Formula, Symmetry, System, Functional, Result, measured
LiC, P63/mmc, -, DFT (PBEsol), crystal density 1.435 g cm⁻³, "LiC (orthorhombic, Immm): density 1.3 g/cm³"
lanthanum titanium trioxide (LaTiO3), "R-3c, No. 167", -, RPBE, "near-Fermi-level density of states (DOS, window half-width ≈ 0.2 eV) 0.457 states/eV per atom", -
rock-salt aluminium arsenide, -, -, DFT (PBEsol), crystal density 4.691 g cm⁻³; average nearest-neighbor distance ⟨d_NN⟩ 2.623 Å; a-axis length 5.245 Å; mean distance d_avg of the 6 nearest atoms from the Al site 2.623 Å, AlAs (F-43m): density 3.7 g/cm³
Fe-Co compound FeCo3, "Pmm2, No. 25", -3% biaxial strain in the (010) plane, optB86b-vdW, magnetic moment per atom 1.75 μB/atom, -
MnFe2, C2/m, +1.5% biaxial strain in the (001) plane, PET-OMat-S (machine-learned potential), V/N 11.3 Å3/atom, -
indium aluminum gallium oxide In2AlGaO6, "R3, No. 146", +2.4% biaxial strain in the (0001) plane, PET-OMAD-S+D3(BJ) (machine-learned potential), energy relative to the unstrained structure 15.25 meV per atom; mean in-plane normal stress in the tension-positive convention 9.230 GPa, -
Al3AsSb2, P-4m2, -, DFT (PBE), m_h* (harmonic average over directions) 0.172 mₑ; polycrystalline shear modulus in the Voigt-Reuss-Hill approximation 31.69 GPa; VRH Young's modulus 79.58 GPa; stiffness matrix element C11 102.5 GPa; stiffness matrix element C12 21.29 GPa, -
germanium(IV) oxide (GeO2), "P63/mmc, No. 194", -, HSE06@PBE, calculated smallest direct gap 4.806 eV, "GeO2 (rutile, P42/mnm): optical gap 5.35 eV (direct-allowed transition)"
ordered ZrSi0.75Ge0.25, "P2/m, No. 10", -, PET-OMat-S (machine-learned potential), ΔE_f -0.58 eV atom⁻¹, -
HfSnO4, Cmmm, -0.8% biaxial strain in the (010) plane, PET-OMat-S (machine-learned potential), energy relative to the unstrained structure 2.731 meV per atom; mean in-plane normal stress in the tension-positive convention -4.375 GPa, -
molybdenum monophosphide (MoP), "P-6m2, No. 187", +3.38% shear strain between [1-100] and [11-20], AM05, "near-Fermi-level density of states (DOS, window half-width ≈ 0.2 eV) 0.380 states/eV per atom; mean magnitude of the group velocity on the Fermi surface 6.358 10⁵ m/s; energy relative to the unstrained structure 5.885 meV per atom; shear component of the stress tensor 3.938 GPa", -
ordered Zr0.5Ti0.5O2, "Cmmm, No. 65", +3% shear strain between [100] and [010], DFT (PBEsol), min. optical phonon freq. at Γ (imag. as negative) -166.1 cm⁻¹, -
K2SnBr6, P21/c, -0.5% biaxial strain in the (001) plane, DFT (PBEsol), energy relative to the unstrained structure 0.088 meV per atom; mean in-plane normal stress in the tension-positive convention -0.059 GPa, -
Pt-Au compound PtAu, "P-6m2, No. 187", -, DFT (PBE), mean magnitude of the group velocity on the Fermi surface 7.122 10⁵ m/s, -
TaNbSb2O10, "Pm, No. 6", -, vdW-DF-C09, m_h* (harmonic average over directions) 2.582 mₑ, -
barium titanium platinum oxide Ba4Ti2PtO10, "Cmce, No. 64", +2% uniaxial strain along [010], DFT (PBEsol), maximum distance from O to its first-shell neighbors 2.037 Å; ⟨ε_⊥⟩ -0.624 %, -